Computed values

When bromine incorporated on the selenium sublattice (next to 3 Ca and 3 La) in Ca$_2$LaSe$_3$ in P-3m1, No. 164 (1 out of 12) is calculated with mBEEF (remark: doubtful: it includes the strain energy of another functional's geometry), the substitutional energy is 1.23 eV.
We ran vdW-DF-C09 on the (001) surface of LaIrAl2 in Cmcm (11.0 Å film) and found that its vacuum work function is 3.60 eV.
We ran r2SCAN on WCo$_2$Ni in I4/mmm, No. 139 and found that its unit cell dimension a is 3.611 Å, its c-axis lattice parameter is 7.001 Å, its theoretical density is 13.11 g cm⁻³, its average nearest-neighbor distance is 2.515 Å and its mean bond length at the W site for 12-fold coordination is 2.528 Å.
When the (001) surface of IrIn3 in Cmcm (8.7 Å film) is calculated with optB88-vdW (remark: doubtful: it includes the strain energy of another functional's geometry), the E$_{surf}$ is 0.83 J m-2.